Formula & Space group & Functional & Result \\
\hline
Bi3Se2S2Cl & C2/m & phonons at Γ and the response to a field (r2SCAN+D4) & polar phonon's effective energy 21 meV \\
ScCs3Ge3Cl12 & R3m, no. 160 & r2SCAN+rVV10 & density 3.02 g/cm³; energy above competing phases 41 meV/atom; cohesive energy 3.57 eV/atom \\